compound & space group & method & result \\
\hline
vanadium manganese tin silicide V2MnSn2Si4 & C2, #5 & GGA-PBEsol & mean nearest-neighbour (NN) distance of silicon for a coordination number of 10 2.676 Å; mean nearest-neighbour (NN) distance of tin for a coordination number of 10 2.726 Å \\
Ti2TaSi5Ge & P1, #1 & r²SCAN & mean nearest-neighbour (NN) distance of silicon for a coordination number of 10 2.683 Å \\
ordered FeSc2Si0.5Ge1.5 & Cm, #8 & r²SCAN & mean nearest-neighbour (NN) distance of silicon for a coordination number of 10 2.713 Å; mean nearest-neighbour (NN) distance of germanium for a coordination number of 10 2.739 Å \\
ordered Ru2Si0.75Ge0.25 & Pm, #6 & r²SCAN & mean nearest-neighbour (NN) distance of silicon for a coordination number of 10 2.590 Å; mean nearest-neighbour (NN) distance of germanium for a coordination number of 10 2.612 Å \\
Hf2Ta6SiGe3 & C2 & r²SCAN & mean nearest-neighbour (NN) distance of silicon for a coordination number of 10 2.651 Å; mean nearest-neighbour (NN) distance of germanium for a coordination number of 10 2.683 Å \\
Mo4Al3SiGe4 & Imm2 & r²SCAN & mean nearest-neighbour (NN) distance of silicon for a coordination number of 10 2.700 Å \\
V3Si4Ge2 & C2, #5 & r²SCAN & mean nearest-neighbour (NN) distance of silicon for a coordination number of 10 2.601 Å; mean nearest-neighbour (NN) distance of germanium for a coordination number of 10 2.611 Å \\